Calculated properties

a bilayer of MoSiGeN4 (N-Si-N-Mo-N-Ge-N from the bottom) on MoSiGeN4 (N-Ge-N-Mo-N-Si-N from the bottom) sliding from AbBcBbA BaAcAaB to AbBcBbA CbBaBbC stacking (sites lettered from the bottom, anions in capitals) was studied in optB86b-vdW (remark: not checked against measurements), where its a (constrained to the monolayer lattice constant aML) equals 2.953 Å and its peak interlayer shear stress (out of AbBcBbA BaAcAaB stacking) equals 1301 MPa.
Within rev-vdW-DF2, a bilayer of GaSe-type GaInSe2 (Se-In-Ga-Se from the bottom) on SnSe2 sliding from AbC AbbA to AbC BccB stacking (sites lettered from the bottom, anions in capitals, strained to a common lattice) (remark: not checked against measurements) is found to have a lattice parameter of 3.871 Å, a shift in the vacuum electrostatic potential step, Δ(V_above − V_below) of -9.6 mV and a switchable P_2D (half the absolute change in vertical dipole per area) of 0.042 pC/m.
Within DFT (LDA), a bilayer of GaSe-type Ga2SSe (Se-Ga-Ga-S from the bottom) on SnS2 sliding from AbC AccA to AbC BaaB stacking (sites labeled bottom to top, uppercase for anions and lowercase for cations, strained to the same lattice parameter) (remark: not checked against measurements) is found to have a lattice parameter of 3.620 Å, a shift in the vacuum electrostatic potential step, Δ(V_above − V_below) of -103.7 mV, a switchable P_2D (half the absolute change in vertical dipole per area) of 0.459 pC/m, a sliding barrier out of AbC AccA stacking of 22.38 meV per unit cell, a ΔE_slide/A out of AbC AccA stacking of 1.973 meV/Å² and a sliding barrier height leaving AbC BaaB stacking of 9.77 meV per unit cell.
R-type (parallel) bilayer GaS sliding from the AbbA BccB state to the AbbA CaaC state (biaxial strain ε = -4%, site order: bottom to top, uppercase = anion) was studied in r²SCAN+rVV10 (remark: not checked against measurements), where its lattice parameter fixed to that of the isolated monolayer at the same strain equals 3.433 Å, its shift in the vacuum electrostatic potential step, Δ(V_above − V_below) equals 24.6 mV, its switchable P_2D (half the absolute change in vertical dipole per area) equals 0.109 pC/m, its interlayer binding energy equals 16.09 meV/Å², its activation energy for interlayer sliding equals 10.57 meV per unit cell and its sliding energy barrier per unit area equals 1.035 meV/Å².
WSSe bilayer sliding from AbA BcB to AbA CaC stacking, lower layer Se-W-S and upper layer S-W-Se from the bottom (P⊥ = 8 GPa, sites bottom → top, anions uppercase) was studied in r²SCAN+rVV10 (remark: not checked against measurements), where its a (constrained to the monolayer lattice constant aML) equals 3.237 Å, its unsigned potential step across a free-standing WSSe layer on this lattice equals 0.716 V, its shift in the vacuum electrostatic potential step, Δ(V_above − V_below) equals 313.8 mV, its switchable P_2D (half the absolute change in vertical dipole per area) equals 1.389 pC/m, its activation energy for interlayer sliding equals 57.10 meV per unit cell and its sliding energy barrier per unit area equals 6.294 meV/Å².
a bilayer of MoSiGeN4 (N-Ge-N-Mo-N-Si-N from the bottom) on MoSi2N4 sliding from AbBcBbA BaAcAaB to AbBcBbA CbBaBbC stacking (sites labeled bottom to top, uppercase for anions and lowercase for cations, strained to the same lattice parameter) was studied in r²SCAN+rVV10 (remark: not checked against measurements), where its lattice parameter equals 2.915 Å, its equi-biaxial in-plane strain ε∥ in MoSi2N4 equals 0.85 %, its biaxial strain of the MoSiGeN4 (N-Ge-N-Mo-N-Si-N from the bottom) layer equals -0.91 %, its unsigned potential step across a free-standing MoSiGeN4 layer on this lattice equals 0.579 V, its shift in the vacuum electrostatic potential step, Δ(V_above − V_below) equals -80.8 mV and its switchable P_2D (half the absolute change in vertical dipole per area) equals 0.358 pC/m.
a bilayer of ZrSSe (Se-Zr-S from the bottom) on GaSe sliding from AbbA BaC to AbbA CbA stacking (sites labeled bottom to top, uppercase for anions and lowercase for cations, strained to the same lattice parameter) was studied in optB86b-vdW (remark: not checked against measurements), where its lattice parameter equals 3.741 Å, its shift in the vacuum electrostatic potential step, Δ(V_above − V_below) equals -68.3 mV and its switchable P_2D (half the absolute change in vertical dipole per area) equals 0.302 pC/m.
a parallel bilayer of GaSe-type AlS on HfS2 sliding from AbC AbbA to AbC BccB stacking (sites labeled bottom to top, uppercase for anions and lowercase for cations, strained to the same lattice parameter) was studied in rev-vdW-DF2 (remark: not checked against measurements), where its lattice parameter equals 3.590 Å, its shift in the vacuum electrostatic potential step, Δ(V_above − V_below) equals -56.7 mV, its switchable P_2D (half the absolute change in vertical dipole per area) equals 0.251 pC/m and its peak interlayer shear stress (out of AbC AbbA stacking) equals 397 MPa.
Within DFT (LDA), a bilayer of MoSSe (S-Mo-Se from the bottom) on MoSSe (Se-Mo-S from the bottom) sliding from AbA BcB to AbA CaC stacking (at +2% biaxial strain, sites lettered from the bottom, anions in capitals) (remark: not checked against measurements) is found to have a lattice parameter fixed to that of the isolated monolayer at the same strain of 3.245 Å, a shift in the vacuum electrostatic potential step, Δ(V_above − V_below) of 215.7 mV, a switchable P_2D (half the absolute change in vertical dipole per area) of 0.955 pC/m, an activation energy for interlayer sliding of 22.56 meV per unit cell, a sliding energy barrier per unit area of 2.474 meV/Å² and a max. interlayer shear stress of 675 MPa.
Within rev-vdW-DF2, a bilayer of GaSe-type Ga2SSe (S-Ga-Ga-Se from the bottom) on HfS2 sliding from AbC AbbA to AbC BccB stacking (sites labeled bottom to top, uppercase for anions and lowercase for cations, strained to the same lattice parameter) (remark: not checked against measurements) is found to have a lattice parameter of 3.654 Å, a shift in the vacuum electrostatic potential step, Δ(V_above − V_below) of -0.8 mV and a switchable P_2D (half the absolute change in vertical dipole per area) of 0.004 pC/m.
Within r²SCAN+rVV10, a bilayer of PtSSe (Se-Pt-S from the bottom) on PtSSe (S-Pt-Se from the bottom) sliding from AbC AcB to AbC BaC stacking (atomic planes listed from the bottom, A/B/C for anions and a/b/c for cations) (remark: not checked against measurements) is found to have an a (constrained to the monolayer lattice constant aML) of 3.607 Å, an unsigned potential step across a free-standing PtSSe layer on this lattice of 0.737 V, a shift in the vacuum electrostatic potential step, Δ(V_above − V_below) of -150.6 mV, a switchable P_2D (half the absolute change in vertical dipole per area) of 0.667 pC/m, an interlayer binding energy of 19.08 meV/Å² and an activation energy for interlayer sliding of 20.40 meV per unit cell.
PtSSe on PtSe2 with the Se plane at the interface (Se-Pt-S upward), sliding from AbC AbC to AbC BcA stacking (sites labeled bottom to top, uppercase for anions and lowercase for cations, strained to the same lattice parameter) was studied in r²SCAN+rVV10 (remark: not checked against measurements), where its lattice parameter equals 3.646 Å, its equi-biaxial in-plane strain ε∥ in PtSe2 equals -1.12 %, its biaxial strain of the PtSSe (Se-Pt-S from the bottom) layer equals 1.09 %, its unsigned potential step across a free-standing PtSSe layer on this lattice equals 0.736 V, its shift in the vacuum electrostatic potential step, Δ(V_above − V_below) equals -7.8 mV and its switchable P_2D (half the absolute change in vertical dipole per area) equals 0.035 pC/m.
Within optB86b-vdW, a bilayer of GaSe-type Ga2SSe (S-Ga-Ga-Se from the bottom) on H-MoTe2 sliding from AbA BccB to AbA CaaC stacking (sites lettered from the bottom, anions in capitals, strained to a common lattice) (remark: not checked against measurements) is found to have a lattice parameter of 3.596 Å, a shift in the vacuum electrostatic potential step, Δ(V_above − V_below) of 71.4 mV and a switchable P_2D (half the absolute change in vertical dipole per area) of 0.316 pC/m.
Within DFT-r2SCAN, single-layer CuGaP2S6 with the CuInP2S6 structure (relaxed from a polar start, dipole pointing up) (remark: not checked against measurements; another form is lower than the polar one) is found to have a lattice parameter of 5.999 Å, a thickness t between the top and bottom planes of atoms of 3.26 Å, an out-of-plane 2D polarisation (positive upwards) of 4.27 pC/m and an electrostatic potential offset of the upper vacuum from the lower vacuum of 0.482 V.
Within rev-vdW-DF2, an untwisted (0°) bilayer of MgCl2 atop ZrS2 under in-plane interlayer translation from AbC AbC to AbC BcA (sites labeled bottom to top, uppercase for anions and lowercase for cations, strained to the same lattice parameter) (remark: not checked against measurements) is found to have a lattice parameter of 3.650 Å, a shift in the vacuum electrostatic potential step, Δ(V_above − V_below) of -40.8 mV, a switchable P_2D (half the absolute change in vertical dipole per area) of 0.181 pC/m and a peak sliding shear stress from the AbC AbC stacking configuration of 298 MPa.
a bilayer of WSiGeN4 (N-Si-N-W-N-Ge-N from the bottom) on WSiGeN4 (N-Ge-N-W-N-Si-N from the bottom) sliding from AbBcBbA BaAcAaB to AbBcBbA CbBaBbC stacking (atomic planes listed from the bottom, A/B/C for anions and a/b/c for cations) was studied in DFT (LDA) (remark: not checked against measurements), where its a (constrained to the monolayer lattice constant aML) equals 2.932 Å, its sliding barrier (out of AbBcBbA BaAcAaB stacking) equals 51.97 meV per unit cell, its sliding barrier per area (out of AbBcBbA BaAcAaB stacking) equals 6.979 meV/Å², its sliding barrier (out of AbBcBbA CbBaBbC stacking) equals 0.19 meV per unit cell and its peak interlayer shear stress (out of AbBcBbA BaAcAaB stacking) equals 1449 MPa.
Within optB86b-vdW, a bilayer of PtSSe (Se-Pt-S from the bottom) on H-MoTe2 sliding from AbA BaC to AbA CbA stacking (sites labeled bottom to top, uppercase for anions and lowercase for cations, strained to the same lattice parameter) (remark: not checked against measurements) is found to have a lattice parameter of 3.569 Å, a shift in the vacuum electrostatic potential step, Δ(V_above − V_below) of -30.5 mV and a switchable P_2D (half the absolute change in vertical dipole per area) of 0.135 pC/m.
Within optB86b-vdW, 5L MoSe2 (AbA/CaC/AbA/BcB/CaC) (atomic planes listed from the bottom, A/B/C for anions and a/b/c for cations) (remark: not checked against measurements) is found to have an a (constrained to the monolayer lattice constant aML) of 3.291 Å, an electrostatic potential step Δφ across the slab (vacuum above minus below) of -104.9 mV and an out-of-plane 2D polarisation (positive upwards) of -0.929 pC/m.
Within optB86b-vdW, 6-layer MoS2 stacked AbA BcB CaC BcB CaC AbA from bottom to top (atomic planes listed from the bottom, A/B/C for anions and a/b/c for cations) (remark: not checked against measurements) is found to have an a (constrained to the monolayer lattice constant aML) of 3.161 Å, an electrostatic potential step Δφ across the slab (vacuum above minus below) of -178.0 mV and an out-of-plane 2D polarisation (positive upwards) of -1.576 pC/m.
an antiparallel bilayer of MgCl2 on HfS2 sliding from AbC AcB to AbC BaC stacking (sites lettered from the bottom, anions in capitals, strained to a common lattice) was studied in rev-vdW-DF2 (remark: not checked against measurements), where its lattice parameter equals 3.622 Å, its shift in the vacuum electrostatic potential step, Δ(V_above − V_below) equals -17.1 mV, its switchable P_2D (half the absolute change in vertical dipole per area) equals 0.076 pC/m and its theoretical interlayer shear strength, sliding out of AbC AcB stacking equals 275 MPa.
Within rev-vdW-DF2, a bilayer of H-WSeTe (Se-W-Te from the bottom) on H-WSeTe (Te-W-Se from the bottom) sliding from AbA BaB to AbA CbC stacking (atomic planes listed from the bottom, A/B/C for anions and a/b/c for cations) (remark: not checked against measurements) is found to have an a (constrained to the monolayer lattice constant aML) of 3.414 Å.
a bilayer of MoSiGeN4 (N-Ge-N-Mo-N-Si-N from the bottom) on WSi2N4 sliding from AbBcBbA BaAcAaB to AbBcBbA CbBaBbC stacking (sites labeled bottom to top, uppercase for anions and lowercase for cations, strained to the same lattice parameter) was studied in rev-vdW-DF2 (remark: not checked against measurements), where its lattice parameter equals 2.931 Å, its shift in the vacuum electrostatic potential step, Δ(V_above − V_below) equals -86.5 mV, its switchable P_2D (half the absolute change in vertical dipole per area) equals 0.383 pC/m and its peak interlayer shear stress (out of AbBcBbA BaAcAaB stacking) equals 1012 MPa.
a bilayer of PtSSe (S-Pt-Se from the bottom) on PtS2 sliding from AbC AcB to AbC BaC stacking (sites lettered from the bottom, anions in capitals, strained to a common lattice) was studied in DFT (LDA) (remark: not checked against measurements), where its lattice parameter equals 3.555 Å, its shift in the vacuum electrostatic potential step, Δ(V_above − V_below) equals -272.7 mV, its switchable P_2D (half the absolute change in vertical dipole per area) equals 1.207 pC/m, its interlayer sliding energy barrier Eb from AbC AcB stacking order equals 33.68 meV per unit cell, its areal sliding energy barrier out of AbC AcB stacking equals 3.077 meV/Å² and its interlayer sliding energy barrier Eb from AbC BaC stacking order equals 30.39 meV per unit cell.
Within optB86b-vdW, a bilayer of boron phosphide on MoSSe (S-Mo-Se from the bottom) sliding from AbA Ba to AbA Cb stacking (sites labeled bottom to top, uppercase for anions and lowercase for cations, strained to the same lattice parameter) (remark: not checked against measurements) is found to have a lattice parameter of 3.218 Å, a shift in the vacuum electrostatic potential step, Δ(V_above − V_below) of 86.3 mV and a switchable P_2D (half the absolute change in vertical dipole per area) of 0.382 pC/m.